Computed values

We ran DFT-r2SCAN on Pd2ZnSi (space group P2_1) and found that its E_form is -0.54 eV per atom.
We ran DFT-PBEsol on Pt9Al (space group P-62m) and found that its E_form is -0.26 eV per atom.
When Mn3H13P7O17 (space group P1) is calculated with r2SCAN+U+rVV10, the shear modulus of elasticity is 9 GPa and the E is 21 GPa.
When Ac2CuO4 (space group P4/nmm) is calculated with DFT-r2SCAN, the net magnetization is 0.00 Bohr magnetons per atom.
When Sc2WRe3(0001) (space group P6_3/mmc) is calculated with DFT-r2SCAN, the E_vac − E_F is 2.80 eV.
When Mn5Al8 (space group I4/m) is calculated with DFT-r2SCAN, the E_form is -0.24 eV per atom. Experiment gives Mn5Al8 (R3m) a formation enthalpy of -40.8 kcal/mol (298 K).
When AuHf30C15PBr29 (space group Cm) is calculated with DFT-r2SCAN, the volume per atom is 21.3 Å³/atom.
We ran DFT-r2SCAN on Sc3NbCN3 (space group I-43m) and found that its net magnetization is 0.00 Bohr magnetons per atom.
When Mg6AsP3 (space group Ia-3) is calculated with r2SCAN+rVV10, the volume per atom is 22.0 Å³/atom.
When BiMn3(IO3)(SeO3)7 (space group P1) is calculated with DFT-HSE06, the theoretical electronic band gap is 1.92 eV.
We ran DFT-r2SCAN on ZrAs2(110) (space group P4/nmm) and found that its E_vac − E_F is 4.58 eV.
When WSeS (space group P31c) is calculated with optB86b-vdW, the energy barrier for interlayer sliding is 0.18 meV/Å^2 and the barrier height for layer gliding (at the higher-barrier gap where there are two) is 0.18 meV/Å^2.
We ran optB86b-vdW on TaMoTe2S2 (space group R-3m) and found that its D_calc is 7.51 g/cc, its energy above the lowest-energy combination of other phases is 39 meV atom⁻¹ and its D(E_F) is 0.57 per eV per atom.
We ran DFT-r2SCAN on LiCaLuMg3N4 (space group P2_1/m) and found that its theoretical lowest direct bandgap is 2.57 eV.
We ran r2SCAN+rVV10 on Ga7P7H3Cl3 (space group C2/m) and found that its E_form is -0.59 eV per atom.
We ran r2SCAN+rVV10 on Zr6SiBr12(3-2-12) (space group R-3) (remark: perhaps lowered by a distortion) and found that its surface energy per unit area is 0.31 J/m2.
We ran r2SCAN+rVV10 on Li3In3SiTe4Se4(010) (space group Pc) and found that its surface energy per unit area is 0.43 J/m2.
When the (13-3) surface of HfTi2N3 (space group C2/c) is calculated with DFT-r2SCAN, the E_vac − E_F is 2.47 eV.
When Li7BiTe2 (space group Immm) is calculated with r2SCAN+rVV10, the net magnetization is 0.00 Bohr magnetons per atom.
When Ba4SrGe3(112) (space group I4/mcm) is calculated with DFT-r2SCAN, the r2SCAN energy change on adsorption of NH3 without dissociation is -0.65 eV.
We ran DFT-PBEsol on TaMoB2 (space group C2/m) and found that its shear modulus of elasticity is 206 GPa and its E is 507 GPa.
We ran DFT-r2SCAN on Sr2Ir3Ga (space group R-3m) and found that its incompressibility is 131 GPa.
We ran DFT-HSE06 on Bi4Sb3Cl21 (space group R3) and found that its theoretical electronic band gap is 3.18 eV.
When YTe2 (space group C2/m) is calculated with DFT-r2SCAN, the theoretical electronic band gap is 0.47 eV.